First-principles data

silanol-terminated SiO$_2$ (α-cristobalite, (101) face) with 4.9 single ≡Si–OH sites per nm², O atom (in a molecule with no bond to the surface; bonded to C; accepting 2 H bonds from O) of intact adsorbed acetone, adsorbed at a surface density of 0.61 × 10¹⁴ per cm² by PBEsol ΔSCF on r2SCAN+rVV10 geometries (remark: not checked against measurements) => core-level O 1s binding-energy shift (relative to O bonded to C in gaseous acetone) 0.58 eV
SiO$_2$ on (001) silicon, O atom (bonded to 2 Si at 1.62 to 1.65 Å with an angle of 137°; 2.0 Å from the defect's centre; 1.9 Å into the amorphous SiO2 from the interface) at a Si dangling bond (backed by three O) with added F (charge 0; 2.9 Å into the amorphous SiO2 from the interface) in a stack by r2SCAN ΔSCF on HSE06 geometries (remark: atoms' shifts narrowly missed their lab check; one small model of the interface) => ΔE$_B$(O 1s) relative to the same atom in the defect-free system 0.38 eV
clean Mo(110) surface, O atom (bonded to 3 Mo of the surface) of reacted CO2 (split into O (on Mo) and CO (on Mo)), adsorbed at a surface density of 0.89 × 10¹⁴ per cm² by PBEsol ΔSCF on r2SCAN+rVV10 geometries (remark: not checked against measurements; other products may be lower) => O 1s XPS chemical shift referenced to O bonded to C in the free CO$_2$ molecule after addition of the adsorbate-free surface's work function -6.14 eV
all-amorphous HfO$_2$-on-SiO$_2$ stack, O atom (bonded to 3 Hf at 2.02 to 2.21 Å; 2.0 Å from the defect's centre; 3.5 Å into the amorphous HfO2 from the interface) at an O vacancy (charge 0; 2.7 Å into the amorphous HfO2 from the interface) in a stack by PBEsol ΔSCF on HSE06 geometries (remark: atoms' shifts narrowly missed their lab check; one small model of the interface) => ΔE$_B$(O 1s) referenced to the average line position inside the a-HfO$_2$ layer without the defect 0.17 eV, ΔE$_{init}$(O 1s) relative to the mean binding energy inside defect-free a-HfO$_2$ 0.29 eV, final-state contribution to the O 1s core-level shift relative to the mean line inside defect-free amorphous HfO$_2$ -0.12 eV
amorphous InGaZnO4, O atom (neighbours Ga at 1.93 Å (which has 4 O), Zn at 2.04 Å (4 O), In at 2.07 Å (5 O), In at 2.45 Å (3 O); 3.47 Å from the defect) at an O vacancy holding one H (charge -1; as H on metal; the missing O was bonded to 1 Ga and 2 Zn; nearest metals Ga at 1.8 Å, Zn at 2.1 Å, In at 2.5 Å, Zn at 3.0 Å and Zn at 3.4 Å) by HSE06 ΔSCF on r2SCAN geometries (remark: not checked against measurements; a learned potential made the glass; metals trap two of the electrons, and in HSE06 such forms are almost never as stable as charge +1; includes a lasting rearrangement of the glass; without the cell's charged background, about 0.2 eV higher per unit of positive charge) => core-electron binding energy shift ΔCEBE of O 1s from the O mean in the defect-free film 0.93 eV
pristine TiN(100), O atom (bonded to Ru, and to Ti of the surface; one of 4 alike) of intact adsorbed RuO4, adsorbed at a surface density of 0.86 × 10¹⁴ per cm² by r2SCAN ΔSCF on r2SCAN+rVV10 geometries (remark: not checked against measurements; partly dissociated, with a bond stretched by over 18%) => O 1s XPS chemical shift referenced to O bonded to Ru in the free RuO$_4$ molecule after addition of the adsorbate-free surface's work function -7.28 eV, O 1s initial-state shift vs. Ru-bound O in RuO$_4$(g), adsorbate-free surface work function added -4.59 eV, electronic relaxation part of the work-function-corrected oxygen 1s XPS shift vs. O attached to Ru in RuO$_4$ vapour (Φ of the adsorbate-free surface added) -2.69 eV
amorphous In-Ga-Zn-O (In:Ga:Zn = 4:1:1), O atom (neighbours Zn at 1.94 Å (which has 5 O), In at 2.04 Å (6 O), In at 2.05 Å (5 O); 3.16 Å from the defect) at an O vacancy (charge 0; the missing O was bonded to 3 In and 1 Zn; nearest metals In at 1.9 Å, In at 2.0 Å, In at 2.4 Å, Zn at 2.7 Å and Ga at 3.6 Å) by LAK ΔSCF on r2SCAN geometries (remark: not checked against measurements; a learned potential made the glass; it may ionize in a larger cell) => core-electron binding energy shift ΔCEBE of O 1s from the O mean in the defect-free film -0.82 eV
monoclinic HfO$_2$, lithium on the hafnium site, charge -1, atom: O with 1 O at 1.49 Å, 1 Li at 2.09 Å and 1 Hf at 2.15 Å, 2.1 Å from the defect by HSE06 ΔSCF on r2SCAN geometries (remark: such values missed their lab check) => O 1s binding energy shift with respect to the corresponding site in the pristine bulk 1.67 eV, O 1s core-level binding energy shift relative to the average over O sites in the perfect crystal 1.42 eV
amorphous In-Ga-Zn-O (In:Ga:Zn = 1:1:2), O atom (neighbours Zn at 1.94 Å (which has 4 O), Ga at 1.98 Å (4 O), In at 2.24 Å (5 O), In at 2.32 Å (6 O); 2.32 Å from the defect) at an O vacancy (charge +2; the missing O was bonded to 2 Ga and 1 Zn; nearest metals Ga at 2.1 Å, Zn at 2.4 Å, Zn at 3.1 Å, Ga at 3.2 Å and Zn at 3.5 Å) by HSE06 ΔSCF on r2SCAN geometries (remark: not checked against measurements; a learned potential made the glass; without the cell's charged background, about 0.2 eV higher per unit of positive charge) => core-electron binding energy shift ΔCEBE of O 1s from the O mean in the defect-free film 0.89 eV
amorphous Ga$_2$O$_3$, O atom (of a hydroxyl; neighbours Ga at 1.94 Å (which has 5 O), Ga at 1.97 Å (5 O); H at 0.968 Å; 0.97 Å from the defect) at interstitial H (charge +1; as a hydroxyl; nearest metals Ga at 2.4 Å, Ga at 2.5 Å, Ga at 3.0 Å, Ga at 3.3 Å and Ga at 3.4 Å) by r2SCAN ΔSCF (remark: a learned potential made the glass; without the cell's charged background, about 0.2 eV higher per unit of positive charge) => core-electron binding energy shift ΔCEBE of O 1s from the O mean in the defect-free film 1.75 eV
clean W(110) surface, O atom (in ClMoO2; bonded to Mo, and to W of the surface) of the adsorbed product of the step MoO2Cl2 → MoO2Cl* + Cl*, adsorbed at a surface density of 0.88 × 10¹⁴ per cm² by PBEsol ΔSCF on r2SCAN+rVV10 geometries (remark: not checked against measurements; the product may have lower forms) => O 1s XPS chemical shift referenced to O bonded to Mo in the free MoO$_2$Cl$_2$ molecule after addition of the adsorbate-free surface's work function -3.34 eV
amorphous In-Ga-Zn oxide (In:Ga:Zn = 4:2:3), O atom (neighbours Ga at 1.83 Å (which has 4 O), Zn at 1.96 Å (4 O), In at 2.10 Å (5 O)), defect-free, quenched sample 6 by HSE06 ΔSCF on r2SCAN geometries (remark: not checked against measurements; a learned potential made the glass) => core-electron binding energy shift ΔCEBE of O 1s from the O mean in the defect-free film 0.18 eV
In-Zn-O in the amorphous phase (In:Zn at. ratio 5:1), O atom (neighbours In at 2.12 Å (which has 6 O), In at 2.15 Å (5 O), In at 2.16 Å (6 O), In at 2.22 Å (6 O)), defect-free quenched configuration #1 by HSE06 ΔSCF on r2SCAN geometries (remark: not checked against measurements; a learned potential made the glass) => core-electron binding energy shift ΔCEBE of O 1s from the O mean in the defect-free film 0.26 eV
orthorhombic Hf0.5Zr0.5O2(100) on amorphous SiO2, O atom (bonded to 1 Si at 1.61 Å and 1 Zr at 2.06 Å with an angle of 122°; 2.5 Å from the defect's centre; 0.5 Å into the amorphous SiO2 from the interface) at an O vacancy (charge -2; 1.8 Å into the orthorhombic Hf0.5Zr0.5O2 from the interface) in a stack by r2SCAN ΔSCF on HSE06 geometries (remark: atoms' shifts narrowly missed their lab check; one small model of the interface; the alloy is an ordered stand-in) => ΔE$_B$(O 1s) relative to the same atom in the defect-free system -0.46 eV
hydroxylated m-ZrO$_2$($\bar{1}$11) at a bridging OH coverage of 4.5 nm⁻², O atom (in C6H18N3O3Zr; bonded to 2 O) of the adsorbed product of the step O-Zr(NMe2)3* + O3 → O-Zr(NMe2)2(NMeCH2-OOOH)* (earlier: Zr(NMe2)4 binds at O-H and loses NMe2 as HNMe2), adsorbed at a surface density of 0.75 × 10¹⁴ per cm² by r2SCAN ΔSCF on r2SCAN+rVV10 geometries (remark: not checked against measurements; the product may have lower forms; less sure, as electrons probably drifted into a level that the hole pulls down) => core-level O 1s binding-energy shift (relative to O bonded to 2 O in gaseous O3) -7.67 eV, final-state (screening) part of the O 1s shift (relative to O bonded to 2 O in gaseous O3) -3.14 eV
amorphous In-Ga-Zn oxide (In:Ga:Zn = 2:1:2), random atom, defect-free by r2SCAN ΔSCF (remark: not checked against measurements; a learned potential made the glass) => O 1s core-level shift (CLS) from the mean O 1s binding energy of the defect-free film, averaged over the 4 sites with 2 Ga and 1 Zn nearest neighbours 0.18 eV, O 1s core-level shift (CLS) from the mean O 1s binding energy of the defect-free film, averaged over the 3 sites with 1 Ga and 3 Zn nearest neighbours 0.20 eV, O 1s core-level shift (CLS) from the mean O 1s binding energy of the defect-free film, averaged over the 5 sites with 2 In and 2 Zn nearest neighbours 0.00 eV, O 1s core-level shift (CLS) from the mean O 1s binding energy of the defect-free film, averaged over the 4 sites with 3 In and 1 Zn nearest neighbours -0.13 eV, mean O 1s binding energy of the 4 sites bound to 1 In, 1 Ga and 1 Zn minus that of all O atoms in the defect-free film -0.14 eV, average Zn 2p binding energy shift of 8 sites with respect to the Zn average in the defect-free film 0.02 eV
amorphous In-Ga oxide (In:Ga = 3:1), O atom (neighbours In at 2.04 Å (which has 4 O), In at 2.07 Å (5 O), In at 2.07 Å (5 O); 2.55 Å from the defect) at an O vacancy holding one H (charge +1; as H on metal; the missing O was bonded to 2 In and 1 Ga; nearest metals Ga at 1.8 Å, In at 2.6 Å, In at 2.6 Å, Ga at 2.9 Å and In at 3.6 Å) by r2SCAN ΔSCF (remark: not checked against measurements; a learned potential made the glass; without the cell's charged background, about 0.2 eV higher per unit of positive charge) => core-electron binding energy shift ΔCEBE of O 1s from the O mean in the defect-free film 0.13 eV
In-Zn-O in the amorphous phase (In:Zn at. ratio 1:3), O atom (of a hydroxyl; neighbours Zn at 1.96 Å (which has 4 O), In at 2.13 Å (6 O); H at 0.966 Å; 0.97 Å from the defect) at interstitial H (charge -1; as a hydroxyl; nearest metals Zn at 2.4 Å, In at 2.5 Å, Zn at 2.6 Å, In at 2.6 Å and Zn at 2.8 Å) by LAK ΔSCF on r2SCAN geometries (remark: a learned potential made the glass; metals trap two of the electrons, and in HSE06 such forms are almost never as stable as charge +1; includes a lasting rearrangement of the glass; without the cell's charged background, about 0.2 eV higher per unit of positive charge) => core-electron binding energy shift ΔCEBE of O 1s from the O mean in the defect-free film 1.43 eV
all-amorphous Al$_2$O$_3$-on-InGa$_3$Zn$_2$O$_8$ stack, O atom (bonded to 1 Ga at 1.87 Å, 1 Hf at 1.97 Å and 1 Zn at 2.01 Å; bonded to the added Hf; 1.4 Å into the amorphous InGa3Zn2O8 from the interface) at Hf on Ga's site with added H (charge +2; 2.5 Å into the amorphous InGa3Zn2O8 from the interface) in a stack by r2SCAN ΔSCF on HSE06 geometries (remark: atoms' shifts narrowly missed their lab check; one small model of the interface; includes a wider rearrangement of the stack) => ΔE$_B$(O 1s) relative to the same atom in the defect-free system 0.25 eV
amorphous In-Ga-Zn oxide (In:Ga:Zn = 5:1:3), O atom (neighbours Ga at 1.85 Å (which has 4 O), In at 2.06 Å (4 O), In at 2.14 Å (5 O); 2.52 Å from the defect) at an O vacancy (charge 0; the missing O was bonded to 4 In; nearest metals In at 1.8 Å, In at 2.2 Å, In at 2.3 Å, In at 2.5 Å and In at 3.7 Å) by r2SCAN ΔSCF (remark: not checked against measurements; a learned potential made the glass) => core-electron binding energy shift ΔCEBE of O 1s from the O mean in the defect-free film 0.18 eV
bixbyite Y$_2$O$_3$, tin on the yttrium site, charge +1, on the Y site with 6 O at 2.28 Å, atom: O with 1 Sn at 2.12 Å and 3 Y at 2.30 to 2.38 Å, 2.1 Å from the defect by PBEsol ΔSCF on r2SCAN geometries (remark: such values missed their lab check) => O 1s core-electron binding energy shift (ΔCEBE) relative to the pristine lattice 0.55 eV
bare NiAl(110), O atom (bonded to H and C, and to Al of the surface) of intact adsorbed iPrOH, coverage 1.08 per nm² by PBEsol ΔSCF on r2SCAN+rVV10 geometries (remark: not checked against measurements) => core-level O 1s binding-energy shift (relative to O bonded to H and C in gaseous iPrOH, after adding the adsorbate-free surface's work function) -0.12 eV
amorphous In-Ga-Zn-O (In:Ga:Zn = 1:2:1), O atom (of a hydroxyl; neighbours Ga at 1.86 Å (which has 5 O), In at 2.14 Å (6 O), In at 2.61 Å (4 O); H at 1.006 Å; 1.01 Å from the defect) at interstitial H (charge -1; as a hydroxyl; nearest metals Ga at 2.3 Å, In at 2.4 Å, Ga at 2.6 Å, Zn at 2.6 Å and In at 2.6 Å) by r2SCAN ΔSCF (remark: a learned potential made the glass; metals trap two of the electrons, and in HSE06 such forms are almost never as stable as charge +1; includes a lasting rearrangement of the glass; without the cell's charged background, about 0.2 eV higher per unit of positive charge) => core-electron binding energy shift ΔCEBE of O 1s from the O mean in the defect-free film 0.98 eV
amorphous In-Ga-Zn oxide (In:Ga:Zn = 1:3:2), O atom (neighbours Ga at 1.80 Å (which has 4 O), In at 2.05 Å (5 O), Zn at 2.18 Å (5 O); 2.7 Å from the defect) at interstitial H (charge -1; as H on metal; nearest metals Zn at 1.6 Å, Ga at 1.8 Å, Zn at 2.8 Å, Zn at 2.9 Å and Ga at 2.9 Å) by r2SCAN ΔSCF (remark: not checked against measurements; a learned potential made the glass; usually not the lowest form at this charge; without the cell's charged background, about 0.2 eV higher per unit of positive charge) => core-electron binding energy shift ΔCEBE of O 1s from the O mean in the defect-free film -0.72 eV
Ir(111) with one fcc-bound O atom per four top-layer Ir atoms (2×2 periodicity), O atom (bonded to Ru, and to Ir of the surface; one of 3 alike) of intact adsorbed RuO4, adsorbed at a surface density of 0.98 × 10¹⁴ per cm² by r2SCAN ΔSCF on r2SCAN+rVV10 geometries (remark: not checked against measurements; a bond of the surface opens) => O 1s XPS chemical shift referenced to O bonded to Ru in the free RuO$_4$ molecule after addition of the adsorbate-free surface's work function -4.01 eV, O 1s initial-state shift vs. Ru-bound O in RuO$_4$(g), adsorbate-free surface work function added -0.51 eV, electronic relaxation part of the work-function-corrected oxygen 1s XPS shift vs. O attached to Ru in RuO$_4$ vapour (Φ of the adsorbate-free surface added) -3.50 eV
amorphous-Al$_2$O$_3$/β-Ga$_2$O$_3$($\bar{2}$01) stack, O atom (bonded to 3 Al at 1.75 to 1.87 Å; 3.0 Å from the defect's centre; 3.4 Å into the amorphous Al2O3 from the interface) at an O vacancy (charge +2; 5.4 Å into the amorphous Al2O3 from the interface) in a stack by r2SCAN ΔSCF on HSE06 geometries (remark: atoms' shifts narrowly missed their lab check; one small model of the interface; the glass has partly ordered; includes a wider rearrangement of the stack; atoms move off their sites; includes this model's interface dipole) => core-level O 1s binding-energy shift (relative to the mean line inside the β-Ga2O3 without the defect) 1.02 eV
α-Al$_2$O$_3$ (R$\bar{3}$c, rhombohedral), oxygen divacancy, charge +2, atom: O with 4 Al at 1.89 to 1.94 Å, 2.4 Å from the defect by r2SCAN ΔSCF (remark: such values missed their lab check) => O 1s core-electron binding energy shift (ΔCEBE) relative to the pristine lattice 0.92 eV, initial-state contribution to the O 1s core-level shift relative to the perfect crystal 1.14 eV, final-state contribution to the O 1s core-level shift relative to the perfect crystal -0.22 eV
bare Rh(111), O atom (bonded to C, and to Rh of the surface; one of 3 alike) of intact adsorbed dicobalt hexacarbonyl tert-butylacetylene, coverage 1.01 per nm² by RPBE ΔSCF on r2SCAN+rVV10 geometries (remark: not checked against measurements; at best metastable, as a reacted form is lower) => core-level O 1s binding-energy shift (relative to O bonded to C in gaseous CCTBA, after adding the adsorbate-free surface's work function) -3.52 eV
β-Si3N4(0001) with 6.0 NH2 and 6.0 NH per nm², O atom (in C3H9HfO3; bonded to C and Hf; one of 3 alike) of the adsorbed product of the step N-H* + Hf(OMe)4 → N-Hf(OMe)3* + MeOH, coverage 0.67 per nm² by r2SCAN ΔSCF on r2SCAN+rVV10 geometries (remark: not checked against measurements; the product may have lower forms) => O 1s binding energy shift relative to O bonded to C and Hf in gas-phase Hf(OMe)4 -2.43 eV, initial-state part of the O 1s shift (relative to O bonded to C and Hf in gaseous Hf(OMe)4) -1.38 eV, final-state (screening) part of the O 1s shift (relative to O bonded to C and Hf in gaseous Hf(OMe)4) -1.05 eV
monoclinic HfO2(010) between Mo(110) electrodes, O atom (bonded to 4 Hf at 2.08 to 2.17 Å; 4.1 Å into the monoclinic HfO2(010) from the electrode's outer plane) in a stack by PBEsol ΔSCF on r2SCAN geometries (remark: atoms' shifts narrowly missed their lab check; one small model of the interface; the shift's zero is unsure by a few tenths of an eV) => O 1s BE shift (reference: mean peak position in monoclinic HfO$_2$(010), 3–5.5 Å from the metal) 0.38 eV, initial-state component of the O 1s binding-energy shift, referenced to the average peak position in m-HfO$_2$(010) between 3 and 5.5 Å from the metal 0.29 eV, ΔBE_final-state(O 1s) (reference: mean line in m-HfO$_2$(010), 3–5.5 Å from the metal) 0.09 eV
In-Ga-O in the amorphous phase (In:Ga at. ratio 1:1), O atom (of a hydroxyl; neighbours Ga at 1.95 Å (which has 5 O), In at 2.37 Å (4 O), In at 2.39 Å (6 O); H at 0.983 Å; 0.98 Å from the defect) at interstitial H (charge -1; as a hydroxyl; nearest metals Ga at 2.5 Å, In at 2.7 Å, Ga at 2.8 Å, In at 3.1 Å and Ga at 3.3 Å) by r2SCAN ΔSCF (remark: a learned potential made the glass; it may ionize in a larger cell; metals trap two of the electrons, and in HSE06 such forms are almost never as stable as charge +1; includes a lasting rearrangement of the glass; without the cell's charged background, about 0.2 eV higher per unit of positive charge) => core-electron binding energy shift ΔCEBE of O 1s from the O mean in the defect-free film 0.52 eV
ordered Hf$_{0.5}$Zr$_{0.5}$O$_2$ (Pc, monoclinic), rhodium on the hafnium site, polar orthorhombic phase, Hf and Zr in alternate (001) planes, charge -1, atom: O with 1 Hf at 2.02 Å and 2 Zr at 2.02 to 2.14 Å, 2.9 Å from the defect by r2SCAN ΔSCF (remark: such values missed their lab check) => O 1s binding energy shift with respect to the corresponding site in the pristine bulk -0.68 eV, O 1s core-level binding energy shift relative to the average over O sites in the perfect crystal -0.45 eV, initial-state term of ΔE$_B$(O 1s) (defective minus perfect crystal, same site) -0.66 eV, final-state contribution to the O 1s core-level shift relative to the same site in the perfect crystal -0.02 eV